crystal	symmetry	theory	result
ordered Ge0.9Sn0.1	I-4	OFR2	formation energy 0.01 eV per atom
Co2CuPd2PtSi6	Pm	MACE-MPA-0 (machine-learned potential)	lowest optical phonon at the zone centre (negative if imaginary) 53.57 cm⁻¹